Computed values

formula	symmetry	system	theory	result
La2MnTaO6	P21/c	neutral O vacancy	DFT-r2SCAN	change of the net moment by a vacancy 0.00 μB
Sn₂Au₂K	#139	-	r2SCAN+rVV10	volume 26.0 Å³/atom